Simulation summary

Compound  Symmetry  Functional  Result
PuBe2RbCl8  R-3  r2SCAN+rVV10  site-projected magnetic moment of Pu 4.72 μ_B
VNpKBr6  P-31c  r2SCAN+U  site-projected magnetic moment of Np 3.78 μ_B; site-projected magnetic moment of V 2.61 μ_B
Zn2Sr2Ba  C2/m  r2SCAN meta-GGA  site-projected magnetic moment of Ba 0.08 μ_B
Bi2NbTi5  P-4m2  r2SCAN meta-GGA  site-projected magnetic moment of Nb -0.15 μ_B; site-projected magnetic moment of Bi -0.03 μ_B
BeRh3Ce2  R-3m  r2SCAN meta-GGA  site-projected magnetic moment of Ce 0.54 μ_B; site-projected magnetic moment of Rh -0.05 μ_B
KCmNb6Cl18  R3  r2SCAN+rVV10  μ_Cm 6.66 μ_B
PuNa2Br2Cl4  C2/m  r2SCAN+U  site-projected magnetic moment of Pu 3.90 μ_B; site-projected magnetic moment of Br -0.04 μ_B
Mn3RuS6  R-3  r2SCAN meta-GGA  site-projected magnetic moment of Ru -0.07 μ_B; site-projected magnetic moment of S -0.08 μ_B